Simulation summary

LAK ΔSCF on r²SCAN geometries gives an O atom (neighbours Ga at 1.87 Å (which has 4 O), Ga at 2.05 Å (3 O), In at 2.23 Å (6 O), In at 2.23 Å (6 O); 3.35 Å from the defect) at an O vacancy holding one H (charge -1; as H on metal; the missing O was bonded to 2 Ga and 1 Zn; nearest metals Ga at 1.6 Å, Zn at 1.7 Å, Ga at 1.9 Å, Ga at 2.9 Å and Zn at 3.4 Å) in amorphous In-Ga-Zn-O (In:Ga:Zn = 1:3:2) (remark: not checked against measurements; a learned potential made the glass; it may ionize in a larger cell; metals trap two of the electrons, and in HSE06 such forms are almost never as stable as charge +1; without the cell's charged background, about 0.2 eV higher per unit of positive charge) an O 1s binding energy relative to the average for oxygen in the defect-free film of -0.38 eV.
r²SCAN ΔSCF predicts that an O atom (neighbours Ga at 1.90 Å (which has 5 O), Ga at 1.91 Å (4 O), Ga at 1.92 Å (3 O); 2.62 Å from the defect) at an O vacancy holding one H (charge +1; as H on metal; the missing O was bonded to 1 In and 2 Ga; nearest metals Ga at 1.8 Å, In at 2.3 Å, Ga at 3.0 Å, Ga at 3.6 Å and Ga at 3.7 Å) in amorphous In-Ga-O with In:Ga = 1:5 (remark: not checked against measurements; a learned potential made the glass; includes a lasting rearrangement of the glass; without the cell's charged background, about 0.2 eV higher per unit of positive charge) has an O 1s binding energy relative to the average for oxygen in the defect-free film of 0.22 eV.
LAK ΔSCF on r²SCAN geometries gives an O atom (neighbours Ga at 1.91 Å (which has 4 O), In at 2.20 Å (5 O), In at 2.30 Å (6 O), In at 2.50 Å (6 O); 2.46 Å from the defect) at an O vacancy holding one H (charge +1; as H on metal; the missing O was bonded to 2 In and 1 Ga; nearest metals In at 2.0 Å, Ga at 2.0 Å, In at 2.1 Å, Ga at 3.2 Å and Zn at 3.6 Å) in amorphous In-Ga-Zn-O (In:Ga:Zn = 2:1:2) (remark: not checked against measurements; a learned potential made the glass; includes a lasting rearrangement of the glass; without the cell's charged background, about 0.2 eV higher per unit of positive charge) an O 1s binding energy relative to the average for oxygen in the defect-free film of -0.04 eV.
r²SCAN ΔSCF on r²SCAN+rVV10 geometries predicts that an O atom (in CHO2; bonded to C; accepting an H bond from O) of reacted HCOOH (split into CHO2 (on Ga) and H (on O)) on hydroxylated β-Ga2O3(010), with 5.8 terminal OH and 5.8 bridging OH per nm² (coverage 0.73 per nm²) (remark: not checked against measurements; other products may be lower) has an O 1s binding energy minus that of O bonded to C in gaseous HCOOH of -1.73 eV, an O 1s BE shift, initial-state part (reference: O bonded to C in gas-phase HCOOH) of 0.07 eV and a final-state contribution to the O 1s core-level shift relative to O bonded to C in gas-phase HCOOH of -1.80 eV.
HSE06 ΔSCF gives an O atom (bonded to 1 H at 0.97 Å and 2 Hf at 2.23 to 2.25 Å; bonded to the added H; at the interface) at interstitial H (charge +1; 0.4 Å into the amorphous HfO2 from the interface) in a stack of amorphous InGaZnO4 with an amorphous HfO2 overlayer (remark: atoms' shifts narrowly missed their lab check; one small model of the interface; includes a wider rearrangement of the stack) a core-level O 1s binding-energy shift (relative to the mean line inside the atom's own layer without the defect) of 1.66 eV.
r²SCAN ΔSCF predicts that an O atom (neighbours In at 2.08 Å (which has 6 O), In at 2.09 Å (6 O), In at 2.19 Å (6 O); 2.63 Å from the defect) at interstitial H (charge -1; as H on metal; nearest metals In at 1.8 Å, Ga at 2.1 Å, In at 2.7 Å, In at 2.9 Å and In at 3.3 Å) in amorphous In-Ga oxide (In:Ga = 3:1) (remark: not checked against measurements; a learned potential made the glass; usually not the lowest form at this charge; without the cell's charged background, about 0.2 eV higher per unit of positive charge) has an O 1s binding energy relative to the average for oxygen in the defect-free film of -0.92 eV.
PBEsol ΔSCF on HSE06 geometries predicts that an O atom (bonded to 1 H at 0.99 Å, 2 Zn at 2.00 to 2.09 Å and 1 In at 2.21 Å; bonded to the added H; 3.4 Å into the amorphous InGaZnO4 from the interface) at interstitial H (charge +1; 2.5 Å into the amorphous InGaZnO4 from the interface) in a stack of amorphous InGaZnO4 with an amorphous SiO2 overlayer (remark: atoms' shifts narrowly missed their lab check; one small model of the interface) has an O 1s core-level shift (CLS) referenced to the same atom in the defect-free cell of 1.40 eV, an O 1s chemical shift due to initial-state effects, relative to the same atom in the defect-free system of 0.76 eV and a final-state (screening) contribution to the O 1s binding energy shift relative to the same atom in the defect-free structure of 0.64 eV.
PBEsol ΔSCF on r²SCAN geometries gives W on Hf's site next to a vacancy of O in HfZrO4 (space group Pc) (polar orthorhombic phase, Hf and Zr in alternate (001) planes, charge +2, on the O site with 2 Hf at 2.13 to 2.25 Å and 2 Zr at 2.13 to 2.26 Å, atom: O with 1 W at 1.85 Å, 1 Hf at 2.27 Å and 1 Zr at 2.29 Å, 1.9 Å from the defect) (remark: such values missed their lab check; the ground state's spin is unsure) an O 1s XPS chemical shift vs. the equivalent site in the defect-free crystal of 1.04 eV and an O 1s core-level binding energy shift relative to the average over O sites in the perfect crystal of 0.81 eV.
r²SCAN ΔSCF on HSE06 geometries gives an O atom (bonded to 3 Ga at 1.86 to 1.96 Å; 3.0 Å from the defect's centre; 3.1 Å into the β-Ga2O3 from the interface) at an O vacancy (charge 0; 3.1 Å into the β-Ga2O3 from the interface) in a stack of amorphous Al2O3 layer on beta-Ga2O3(-201) (remark: atoms' shifts narrowly missed their lab check; one small model of the interface; the glass has partly ordered) an O 1s core-level shift (CLS) referenced to the same atom in the defect-free cell of -0.03 eV.
PBEsol ΔSCF on HSE06 geometries gives an O atom (bonded to 1 Al at 1.88 Å, 1 Zn at 1.94 Å and 1 In at 2.11 Å; bonded to the added Al; 1.3 Å into the amorphous In3GaZn2O8 from the interface) at Al on In's site with added H (charge +1; 0.6 Å into the amorphous In3GaZn2O8 from the interface) in a stack of amorphous HfO2 on amorphous In3GaZn2O8 (remark: atoms' shifts narrowly missed their lab check; one small model of the interface) an O 1s core-level shift (CLS) referenced to the same atom in the defect-free cell of -0.19 eV, an O 1s chemical shift due to initial-state effects, relative to the same atom in the defect-free system of -0.48 eV and a final-state (screening) contribution to the O 1s binding energy shift relative to the same atom in the defect-free structure of 0.29 eV.
r²SCAN ΔSCF on r²SCAN+rVV10 geometries gives an O atom (bonded to Ru) of intact adsorbed RuO4 on clean In0.5Ga0.5As(110) (coverage 0.69 per nm²) (remark: not checked against measurements; the alloy is an ordered stand-in; a bond of the surface opens; less sure, as electrons probably drifted into a level that the hole pulls down) an O 1s binding energy minus that of O bonded to Ru in gaseous RuO4 of -3.32 eV and a final-state contribution to the O 1s core-level shift relative to O bonded to Ru in gas-phase RuO4 of -2.84 eV.
PBEsol ΔSCF on r²SCAN+rVV10 geometries gives an O atom (in C9H21O3Ti; bonded to C and Ti; one of 2 alike) of the adsorbed product of the step O-H* + Ti(OiPr)4 → O-Ti(OiPr)3* + iPrOH on ZrO2(001) (monoclinic, hydroxylated, bridging OH at 7.5 nm⁻²) (coverage 0.93 per nm²) (remark: not checked against measurements; the product may have lower forms) a core-level O 1s binding-energy shift relative to O bonded to C and Ti in gaseous Ti(OiPr)4 of -0.53 eV.